Calculated properties

In the lab, Cr2CoGa (phase not stated) shows a saturation magnetisation of 0.0528 T (possibly incomplete atomic order). At the DFT (r2SCAN) level, Cr₂CoGa [P3̄m1] shows a maximum atomic magnetic moment μ_max of 3.07 μ_B, a saturation magnetisation μ_0M_s of 0.09 T and a spin polarization ratio at the Fermi energy (absolute value) of 23 %.

According to DFT (r2SCAN), BaY₃Si₂ [Imm2] (remark: the magnetic order is undecided) has a maximum atomic magnetic moment μ_max of 0.33 μ_B, a saturation magnetisation μ_0M_s of 0.07 T and a spin polarization ratio at the Fermi energy (absolute value) of 21 %.

At the DFT (r2SCAN) level, MnCoAs [P4/nmm] shows a maximum atomic magnetic moment μ_max of 3.75 μ_B, a saturation magnetisation μ_0M_s of 0.00 T, a spin polarization ratio at the Fermi energy (absolute value) of 0.00 % and a FM stabilisation energy against the most favourable competing order of -76 meV per magnetic atom.

At the r²SCAN+rVV10 level, Ti₂V₃P₅ [C222₁] shows a maximum atomic magnetic moment μ_max of 1.39 μ_B, a saturation magnetisation μ_0M_s of 0.00 T and a spin polarization ratio at the Fermi energy (absolute value) of 0.00 %.